Simulation summary

With r2SCAN+rVV10, we obtain for a surface In atom (bonded to 3 O, and to F of the adsorbate; 0.7 Å below the adsorbate-free surface's top heavy atom) beside reacted NF3 (split into NO (with O from the slab, on O), F (on In and Zn) and 2 × F (on Ga)) on clean surface of InGaZnO4 in the amorphous phase (surface coverage 0.86 nm⁻²) (remark: one small patch, and a learned potential made the glass; other products may be lower) a shortest In-O bond distance of 1.95 Å, a longest In–O bond length of 2.15 Å and a length of the In-F bond to the adsorbed species of 2.07 Å.